When Li₄Ba₂SrCaBi₄ [C2/m] is calculated with r²SCAN, the energy of formation is -1.01 eV per atom.